Calculated properties

Crystal & System & Functional & Remark & Initial-state adsorption energy E$_{ads}$ (negative values indicate binding) [eV] \\
\hline
Si(100)-(2×1) passivated with one H per dimer atom (two per dimer) & etch step (*Si)SiF3 + HCl(g) → *SiH + SiClF3(g) (HCl breaking the last Si-Si back bond; once the site has reacted with 2 HF), surface area of 1.18 nm² per cell & ωB97M-V//r2SCAN+rVV10 with a CCSD(T) cluster correction & not checked against measurements & -0.19 \\